Computed values

## beta-Si3N4 (space group P63/m), Nb on Si's site, charge 0, spin 1/2, about Cs symmetry, nucleus: Nb with 5 N at 1.94 to 2.76 Å, part of the defect and with the most spin
HSE06 results
remark: not checked against measurements
⁹³Nb quadrupolar coupling constant (CQ): -59.3 MHz
EFG asymmetry parameter η: 0.09